G₀W₀@r2SCAN (with r2SCAN's spin-orbit coupling added) run on tetragonal RbCaSb (P4/nmm, no. 129) finished: calculated Eg^dir (G0W0+SOC) = 2.70 eV, calculated difference between the direct and fundamental band gaps (G0W0+SOC) = 0.05 eV
r2SCAN+U run on triclinic Lu3CuO6 (P-1, no. 2) finished: enthalpy of formation = -3.10 eV per atom
r2SCAN+rVV10 run on orthorhombic LiCdBi(100) surface (Pnma, no. 62) finished: workfunction = 3.76 eV
r²SCAN run on cubic MnIr3 (Pm-3m, no. 221) finished: compression modulus = 287 GPa
r2SCAN+rVV10 run on orthorhombic trilead tetraoxide (Pbam, no. 55) finished: magnetization M = 0.00 μB/atom
r2SCAN+rVV10 run on trigonal AlWO5 (P-3, no. 147) finished: calculated VBM–CBM gap = 1.12 eV
r²SCAN run on InGe14As (F-43m), (100) surface finished: surface energy σ = 0.88 J/m2
r²SCAN run on tetragonal AcNbO4 (I41/a, no. 88) finished: magnetization M = 0.00 μB/atom
r2SCAN+rVV10 run on triclinic MgNbSe3 (P-1, no. 2) finished: magnetization M = 0.00 μB/atom
r²SCAN run on Ba2Mn2Ni4BeSiAs4 (I4/mmm) finished: ρ_calc = 6.31 g/cm3, E_compound − E_competing phases = 20 meV per atom, cohesive energy of the solid = 4.26 eV per atom, electronic density of states at the Fermi level N(EF) = 0.37 per eV per atom
r2SCAN+U run on rhombohedral InAlO3 (R3c, no. 161), no spin finished: volume per atom = 10.2 Å^3/atom
r2SCAN+U run on LaMnHfO5 (Pc) finished: ρ_calc = 7.09 g/cm3, E_compound − E_competing phases = 59 meV per atom